Computed values

| compound | case | theory | result |
|---|---|---|---|
| product complex for the gas-phase protonolysis reaction WH(O)F3 + H2 → WH2(O)F2 + HF | singlet state | ωB97X-D3(BJ) | separation of the hydrogen and fluorine atoms between which the reaction forms a bond 0.94 Å; Mayer bond order of the new H–F bond made by the reaction 0.93 |
| pre-reactive complex for the protonolysis reaction Nb(OH)2F3 + H2O → Nb(OH)3F2 + HF in the gas phase | singlet state | ωB97X-D3(BJ) | separation of the hydrogen and fluorine atoms between which the reaction forms a bond 2.46 Å; Mayer bond order of the new H–F bond made by the reaction 0.00 |
| saddle point for the gas-phase TaF3I2 + HI → TaF2I3 + HF protonolysis reaction | singlet pathway | ωB97X-D3(BJ) | forming H–F bond length 1.27 Å; Mayer bond order of the incipient H···F bond 0.30 |
| entrance-channel complex of the protolysis HfF4(g) + (CH3)2NNH2(g) → Hf(CH3N(CH3)NH)F3(g) + HF(g) | singlet state | ωB97X-D3(BJ) | separation of the hydrogen and fluorine atoms between which the reaction forms a bond 2.65 Å; Mayer bond order of the new H–F bond made by the reaction 0.00 |
| entrance-channel complex of the protolysis InF3(g) + CH3CH(CH3)OH(g) → In(CH3CH(CH3)O)F2(g) + HF(g) | singlet state | ωB97X-D3(BJ) | separation of the hydrogen and fluorine atoms between which the reaction forms a bond 2.72 Å; Mayer bond order of the new H–F bond made by the reaction 0.00 |
| transition state for the gas-phase addition reaction MoO2Br2 + HF → MoO(OH)Br2F | singlet pathway | ωB97X-D3(BJ) | r(H–F) for the bond being broken 1.29 Å; H–F Mayer BO (bond being broken) 0.32; forming Mo–F bond length 2.19 Å; Mayer bond order of the incipient Mo···F bond 0.43; forming H–O bond length 1.13 Å; Mayer bond order of the incipient H···O bond 0.59 |
| pre-reactive complex for the protonolysis reaction AlF2I + HI → AlFI2 + HF in the gas phase | singlet state | ωB97X-D3(BJ) | separation of the hydrogen and fluorine atoms between which the reaction forms a bond 3.60 Å; Mayer bond order of the new H–F bond made by the reaction 0.00 |
| pre-reactive complex for the protonolysis reaction NbF5 + PH3 → Nb(PH2)F4 + HF in the gas phase | singlet state | ωB97X-D3(BJ) | separation of the hydrogen and fluorine atoms between which the reaction forms a bond 3.21 Å; Mayer bond order of the new H–F bond made by the reaction 0.00 |